{"compound": "MnN2H6F2", "space_group": "C2/m", "method": "r²SCAN+U+rVV10", "formation energy per atom [eV/atom]": -1.10}
{"compound": "InMnYBr6", "space_group": "P-31c", "method": "r²SCAN+U+rVV10", "formation energy per atom [eV/atom]": -1.51}
{"compound": "LuTeO3F", "space_group": "P21/m", "method": "r²SCAN", "formation energy per atom [eV/atom]": -2.63}
{"compound": "Pd8As2Te", "space_group": "C2/m", "method": "r²SCAN", "formation energy per atom [eV/atom]": -0.34}
{"compound": "Fe6Mn6Zr", "space_group": "Cm", "method": "r²SCAN", "formation energy per atom [eV/atom]": 0.02}
{"compound": "Fe2LiNaCl8", "space_group": "I-4m2", "method": "r²SCAN+U+rVV10", "formation energy per atom [eV/atom]": -1.33}
{"compound": "C4H4CdN6S4", "space_group": "C2/c", "method": "r²SCAN+rVV10", "formation energy per atom [eV/atom]": 0.00}
{"compound": "La4CoPt3", "space_group": "Pmm2", "method": "r²SCAN", "formation energy per atom [eV/atom]": -0.91}
{"compound": "YAgNa2I6", "space_group": "R3", "method": "r²SCAN+rVV10", "formation energy per atom [eV/atom]": -1.26}
{"compound": "CoFe4", "space_group": "Fmmm", "method": "r²SCAN", "formation energy per atom [eV/atom]": -0.07}
{"compound": "PdSBrCl", "space_group": "P-1", "method": "r²SCAN+rVV10", "formation energy per atom [eV/atom]": -0.42}
{"compound": "Cr(SeO3)F", "space_group": "P-1", "method": "r²SCAN+U", "formation energy per atom [eV/atom]": -1.78}
{"compound": "Cs2TeI2Br4", "space_group": "I4/mmm", "method": "r²SCAN+rVV10", "formation energy per atom [eV/atom]": -1.15}
{"compound": "FeF3", "space_group": "C2/m", "method": "r²SCAN+U+rVV10", "formation energy per atom [eV/atom]": -2.52, "experiment": "FeF3 (R-3c): formation enthalpy = -1039 kJ/mol, or -2.692 eV/atom"}
{"compound": "Al3GaNi6", "space_group": "P21/m", "method": "r²SCAN", "formation energy per atom [eV/atom]": -0.50}
{"compound": "cotunnite (lead chloride)", "space_group": "Pnma", "method": "r²SCAN+rVV10", "formation energy per atom [eV/atom]": -1.45, "experiment": "formation enthalpy = -359 kJ/mol (orthorhombic)"}